First-principles data

When V_O^{×} in tetragonal rutile SnO2 (Sn-rich limit, 24-atom supercell) is calculated with DFT (PBE), the formation energy E_f is 1.4 eV.
When V_Sn^{×} (next to 4 Ge) in Sn2Ge5Si [#156] (32-atom host supercell, chemical potentials taken from the elemental phases) is calculated with DFT (PBEsol), the formation energy E_f is 2.0 eV.
When S_Se^{×} (site 2 of 2) in a sheet of Mo3S4Se2 (27-atom host supercell, chemical potentials taken from the elemental phases) is calculated with DFT (LDA) (remark: doubtful: it includes the strain energy of another functional's geometry), the formation energy E_f is -0.6 eV.
We ran DFT (PBE) on V_B^{×} in BN [#119] (-2% biaxial (001) strain, 32-atom supercell, N-rich conditions) and found that its formation energy E_f is 5.4 eV.
When V_Au^{×} (next to 2 Ag and 10 Au) in AgAu7 [#225] (Ag-rich limit, 32-atom supercell) is calculated with r²SCAN+D3(BJ) (remark: doubtful: it includes the strain energy of another functional's geometry), the formation energy E_f is 0.8 eV.
When Hf_Zr^{×} (site 1 of 2) in HfZr3O8 [#121] (24-atom host supercell, chemical potentials taken from the elemental phases) is calculated with DFT (PBEsol) (remark: doubtful), the formation energy E_f is -0.3 eV.
When Cl_i^{×} in rock-salt CsCl (Cs-rich limit, 32-atom supercell) is calculated with DFT (PBEsol), the formation energy E_f is 5.3 eV.
When a neutral Se vacancy (next to 2 Mo and 1 Ta) in Ta2WMoSe8 [Pmm2] (24-atom cell, from the pure elements) is calculated with PET-OMat-S (machine-learned potential) (remark: doubtful: it includes the strain energy of another functional's geometry), the formation energy E_f is 3.0 eV.